Simulation summary

crystal  system  theory  remark  kinetic energy of the projectile at t = 88.2 fs [eV]  kinetic energy of the projectile at t = 96.3 fs [eV]  kinetic energy of the projectile at t = 142.2 fs [eV]  kinetic energy of the projectile at t = 185.2 fs [eV]  kinetic energy of the projectile at t = 206.6 fs [eV]  kinetic energy of the projectile at t = 249.8 fs [eV]
pristine platinum (111) surface  one impact of a neutral 14.3 eV Xe atom, 45° off-normal incidence, aimed along a line 0.88 Å from one top-layer Pt atom and 1.29 Å from another, substrate temperature 0 K, depths relative to the highest substrate atom, negative above it  r2SCAN molecular dynamics  one trajectory, not a mean  4.85  4.40  6.12  6.26  6.22  6.15